Computed values

MgZn4O5 (space group I-4m2), external pressure of 2.5 GPa / DFT (r2SCAN) / a-axis lattice constant 3.213 Å / cell parameter along the c axis 22.58 Å / density 5.212 g/cc / mean NN distance 1.961 Å / d_min(Zn–first shell) 1.966 Å / longest Zn bond length in the first coordination shell 1.970 Å
TaVO5 (space group Pm) / DFT-PBEsol / a-axis lattice constant 3.786 Å / b 3.636 Å / cell parameter along the c axis 6.411 Å / density 5.999 g/cc / mean NN distance 1.819 Å / conventional unit-cell parameter β 102.0 deg
PbSnO2 (space group P4mm) / rev-vdW-DF2 / a-axis lattice constant 3.921 Å / cell parameter along the c axis 4.935 Å / density 7.833 g/cc / mean NN distance 2.259 Å
filled skutterudite PrFe4P12 / DFT-PBE / a-axis lattice constant 7.816 Å; vs measured: a = 7.815 Å (filled skutterudite)
Li2TaNbO6 (space group C2), +1% [001] uniaxial strain / DFT-PBEsol / a-axis lattice constant 5.042 Å / b 9.592 Å / cell parameter along the c axis 5.094 Å / density 5.296 g/cc / mean NN distance 1.978 Å / d_min(O–first shell) 1.951 Å
MoMn5Ir2 (space group Amm2) / DFT-PBEsol / a-axis lattice constant 4.092 Å / b 5.218 Å / cell parameter along the c axis 8.997 Å / density 13.05 g/cc / mean NN distance 2.471 Å / d_min(Mn–first shell) 2.431 Å
HfTi3O8 (space group Cmmm), biaxially strained by +1.5% in the (010) plane / DFT-PBE / a-axis lattice constant 6.722 Å / b 6.634 Å / cell parameter along the c axis 6.169 Å / density 5.434 g/cc / mean NN distance 1.992 Å / d_min(Hf–first shell) 2.080 Å
MgZn3O4 (space group Pmm2), biaxially strained by -2% in the (001) plane / DFT-PBEsol / a-axis lattice constant 3.171 Å / b 6.322 Å / cell parameter along the c axis 4.676 Å / density 5.039 g/cc / mean NN distance 1.964 Å / d_min(O–first shell) 1.953 Å